DFT results

| compound | space group | case | theory | DOS near EF (about ±0.4 eV) [states/eV per atom] |
|---|---|---|---|---|
| In₅AgNi₂Pd₂ | P3m1 | Va_Ni⁰ defect (site 2 of 2), cell size N_atoms = 30 | r2SCAN meta-GGA | 0.404 |